[HSE06 hybrid DFT] Nd3GaTe2 (C2/m): V/N = 31.0 A^3/atom
[r2SCAN meta-GGA] Sc₃ReB₇ (No. 63): crystal density = 5.81 g/cc, decomposition energy (negative if stable) = 19 meV/atom, atomisation energy per atom = 6.53 eV/atom, density of states at the Fermi level = 0.19 per eV per atom